At the DFT (PBE) level, S₇Sn₃TeTi [R3m, #160] shows a calculated E_gap (HOMO-LUMO) of 0.097 eV.
According to Stillinger-Weber (force field), Cd2Zn3S3Se2 [R3m] has an elastic stiffness coefficient c44 of 33.35 GPa, an isotropic Poisson ratio (VRH) of 0.285, a longitudinal wave speed cL in a polycrystal of 4.996 km/s, a polycrystalline transverse sound velocity of 2.738 km/s and a Debye temperature ΘD from the average sound velocity of 319.9 K.
At the r2SCAN meta-GGA level, the indium scandium nitride In₂ScN₃ [Cmc2₁, #36] shows a calculated widest band gap in the vicinity of the Fermi level of 1.281 eV and a calculated E_gap (HOMO-LUMO) of 1.281 eV.
According to DFT-LDA, a 2D form of tin copper oxide SnCuO₂ [P4mm, #99] (2-layer stack) (remark: doubtful) has an E_vac − EF of 5.58 eV.